Simulation summary

Compound, Space group, Functional, Remark, Mixing enthalpy with respect to Cmmm Li2MgCl4 and Cmmm Na2MgCl4 [meV per atom]
NaLiMgCl4, P2/m, B3LYP, doubtful: it includes the strain energy of another functional's geometry, -1.051